Calculated properties

crystal & case & method & remark & result \\
\hline
clean Cu(111) & reaction Si(NCO)4 → Si(NCO)3* + NCO*, 0.88 nm² cell, gas at 10 Pa & transition-state theory on r2SCAN+rVV10 & this method missed its lab check on sticking probabilities; a higher saddle may lie on the way; an unconfirmed saddle; the product can fall back, so it assumes a further step that takes 1 s & log10 of the net rate per site in s⁻¹ at 150 °C, ignoring competing reactions -5.7; log10 of the net rate per site in s⁻¹ at 250 °C, ignoring competing reactions -5.2; log10 of the net rate per site in s⁻¹ at 350 °C, ignoring competing reactions -6.4; log10 of the net rate per site in s⁻¹ at 450 °C, ignoring competing reactions -7.4 \\
amorphous HfO2 with 6.7×10¹⁴ OH/cm² & reaction Hf(NO3)4 → Hf(NO3)3* + NO3* at a full inhibitor layer of aniline (bound by aniline + OH* → C6H6N* + H2O; 4.2 per nm²), 1.19 nm² cell, gas at 10 Pa & transition-state theory on optB88-vdW//r2SCAN+rVV10 & not checked against measurements; a higher saddle may lie on the way; from a constrained structure, not a true saddle; one patch of a glass that a learned potential made; other bonds change too; the product can fall back, so it assumes a further step that takes 1 s; with estimated vibrations & log10 of the net rate per site in s⁻¹ at 150 °C, ignoring competing reactions -29.5; log10 of the net rate per site in s⁻¹ at 250 °C, ignoring competing reactions -26.9; log10 of the net rate per site in s⁻¹ at 350 °C, ignoring competing reactions -25.1 \\
bare TiN(100) slab & reaction Mo(CO)6 → Mo(CO)5* + CO* at a full inhibitor layer of pyridine (bound by pyridine → C5H4N* + ½ H2; 4.5 per nm²), 1.78 nm² cell, gas at 10 Pa & transition-state theory on r2SCAN+rVV10 & not checked against measurements; from a constrained structure, not a true saddle; its electronic state is in doubt; the final products' energy is unknown; the inhibitors move aside, over an unknown barrier; with estimated vibrations & log10 of the net rate per site in s⁻¹ at 150 °C, ignoring competing reactions -47.8; log10 of the net rate per site in s⁻¹ at 250 °C, ignoring competing reactions -39.0; log10 of the net rate per site in s⁻¹ at 350 °C, ignoring competing reactions -33.1 \\
methylated amorphous SiO2 (a model of SiOCH), with 2.8 Si-CH3 and 1.4 OH per nm², carrying the product of Mo(CO)6 → Mo(CO)5* + CO & reaction Mo(CO)5* + H2 → Mo(CO)4(H2)* + CO, 1.45 nm² cell, gas at 10 Pa & transition-state theory on HSE06-D3(BJ)//r2SCAN+rVV10 & not checked against measurements; one patch of a glass that a learned potential made; the ligand could probably leave far faster unaided; the slab may have a lower form & log10 of the net rate per site in s⁻¹ at 150 °C, ignoring competing reactions -8.7; log10 of the net rate per site in s⁻¹ at 250 °C, ignoring competing reactions -5.7; log10 of the net rate per site in s⁻¹ at 350 °C, ignoring competing reactions -3.7; log10 of the net rate per site in s⁻¹ at 450 °C, ignoring competing reactions -2.3 \\
clean Ru(0001) & reaction Hf(NMe2)4 → Hf(NMe2)3* + NMe2* (Hf(NMe2)4 = tetrakis(dimethylamido)hafnium) at a full inhibitor layer of 1-hexene (bound by BuCHCH2 → C6H11* + ½ H2; 4.4 per nm²), 1.57 nm² cell, gas at 10 Pa & transition-state theory on r2SCAN+rVV10 & not checked against measurements; from a constrained structure, not a true saddle; the final products' energy is unknown; with estimated vibrations & log10 of the net rate per site in s⁻¹ at 150 °C, ignoring competing reactions -51.4; log10 of the net rate per site in s⁻¹ at 250 °C, ignoring competing reactions -42.9; log10 of the net rate per site in s⁻¹ at 350 °C, ignoring competing reactions -37.0 \\
clean W(110) & reaction MoF6 → MoF6* (between the inhibitors) at a full inhibitor layer of ethanol (bound by EtOH → C2H5O* + ½ H2; 6.7 per nm²), 1.48 nm² cell, gas at 10 Pa & transition-state theory on optB88-vdW//r2SCAN+rVV10 & not checked against measurements; from a constrained structure, not a true saddle; the adsorbed precursor is ionized, so this holds only at about one per cell; the product can fall back, so it assumes a further step that takes 1 s; the top may be a constrained point on the way into the layer; with estimated vibrations & log10 of the net rate per site in s⁻¹ at 250 °C, ignoring competing reactions -1.7; log10 of the net rate per site in s⁻¹ at 400 °C, ignoring competing reactions -1.6; log10 of the net rate per site in s⁻¹ at 550 °C, ignoring competing reactions -2.6 \\